We ran r2SCAN on Mg5CrS6 (C2/m, #12) and found that its b-axis electron effective mass is 4.4 m₀, its electron mass in a direction 18° away from the perpendicular to the b–c plane is 5.0 m₀ and its m_e* (18° from [001]) is 9.7 m₀. We ran r²SCAN+U on K2FeCl2F2 (C2/m, #12) and found that its b-axis electron effective mass is 0.85 m₀, its m_e* (4° from [001]) is 1.4 m₀ and its electron mass in a direction 4° away from the perpendicular to the b–c plane is 4.5 m₀. We ran r²SCAN+rVV10 on RbNaZrS3 (C2/c, #15) and found that its effective mass of electrons in the [10−1] direction is 0.88 m₀, its electron effective mass at 3° from [101] is 2.9 m₀ and its b-axis electron effective mass is 4.3 m₀. When Na4CeY3Se8 (R-3m, #166) is calculated with r²SCAN+rVV10, the in-plane electron effective mass m*_ab is 0.60 m₀ and the electron effective mass along c is 0.78 m₀.